Simulation summary

Compound; Space group; System; Functional; Remark; Result
Ni3 S4 Sn1; P-43m; -; PBEsol+DMFT; -; "maximum dynamically screened moment of a d shell in the paramagnetic state 0.290 μ_B; instantaneous d-shell moment (maximum over sites) 1.056 μ_B; quasiparticle mass enhancement factor m*/mb 1.794"
Fe1 Ga1 Mn1 V1; F-43m; [111] axis strained by +3.6%, remaining dimensions unchanged; PBEsol+DMFT; -; "maximum dynamically screened moment of a d shell in the paramagnetic state 0.806 μ_B; instantaneous d-shell moment (maximum over sites) 2.103 μ_B; quasiparticle mass enhancement factor m*/mb 1.708"
Co1 Ni1; Pmma; under an applied pressure of 20 GPa; PBEsol+DMFT; -; "maximum dynamically screened moment of a d shell in the paramagnetic state 0.850 μ_B; instantaneous d-shell moment (maximum over sites) 1.604 μ_B; quasiparticle mass enhancement factor m*/mb 2.157"
Sn1 V1; P6/mmm; biaxially strained by +2% in the (10-10) plane; PBEsol+DMFT; -; "maximum dynamically screened moment of a d shell in the paramagnetic state 0.561 μ_B; instantaneous d-shell moment (maximum over sites) 2.014 μ_B; quasiparticle mass enhancement factor m*/mb 1.617"
CrGeAl2; I4/mmm; at 15 GPa; PBEsol+DMFT; -; "maximum dynamically screened moment of a d shell in the paramagnetic state 1.352 μ_B; instantaneous d-shell moment (maximum over sites) 2.254 μ_B"
Hf6 N2 Ti1 Zr1; I4/mmm; -; PBEsol+DMFT; -; "maximum dynamically screened moment of a d shell in the paramagnetic state 0.417 μ_B; instantaneous d-shell moment (maximum over sites) 1.676 μ_B; quasiparticle mass enhancement factor m*/mb 1.110"
CdCr2VO6; R3; -; PBEsol+DMFT; -; "maximum dynamically screened moment of a d shell in the paramagnetic state 2.913 μ_B; instantaneous d-shell moment (maximum over sites) 3.059 μ_B"
Cr1 Ga1 In1 O6 Sc1; R3; -; PBEsol+DMFT; -; "maximum dynamically screened moment of a d shell in the paramagnetic state 2.936 μ_B; instantaneous d-shell moment (maximum over sites) 3.065 μ_B"
FePd3Ni4; Immm; -; PBEsol+DMFT; -; "maximum dynamically screened moment of a d shell in the paramagnetic state 2.883 μ_B; instantaneous d-shell moment (maximum over sites) 3.006 μ_B"
Hf4NiGaN2; P-6m2; on the lattice of Hf4ZnGaN2; PBEsol+DMFT; -; "maximum dynamically screened moment of a d shell in the paramagnetic state 0.091 μ_B; instantaneous d-shell moment (maximum over sites) 1.051 μ_B; quasiparticle mass enhancement factor m*/mb 1.086"
Cu2 S4 V1 Zn1; I-4; -; PBEsol+DMFT; -; "maximum dynamically screened moment of a d shell in the paramagnetic state 1.273 μ_B; instantaneous d-shell moment (maximum over sites) 2.080 μ_B; quasiparticle mass enhancement factor m*/mb 2.397"
Ba2FePbO6; Fm-3m; -; PBEsol+DMFT; not the ground state; "maximum dynamically screened moment of a d shell in the paramagnetic state 3.699 μ_B; instantaneous d-shell moment (maximum over sites) 3.868 μ_B"
Al1 In1 Mn2; P4/mmm; -; PBEsol+DMFT; -; "maximum dynamically screened moment of a d shell in the paramagnetic state 2.668 μ_B; instantaneous d-shell moment (maximum over sites) 3.030 μ_B"
Cu2 Mn1 S4 Sn1; Fmm2; -; PBEsol+DMFT; -; "maximum dynamically screened moment of a d shell in the paramagnetic state 4.688 μ_B; instantaneous d-shell moment (maximum over sites) 4.723 μ_B"
Mo5 Ti1; Cmmm; -; PBEsol+DMFT; -; "maximum dynamically screened moment of a d shell in the paramagnetic state 0.037 μ_B; instantaneous d-shell moment (maximum over sites) 1.752 μ_B; quasiparticle mass enhancement factor m*/mb 1.100"
Co1 Si2 W1 Zr1; I-4m2; biaxially strained by -1.5% in the (001) plane; PBEsol+DMFT; -; "maximum dynamically screened moment of a d shell in the paramagnetic state 0.605 μ_B; instantaneous d-shell moment (maximum over sites) 1.511 μ_B; quasiparticle mass enhancement factor m*/mb 1.531"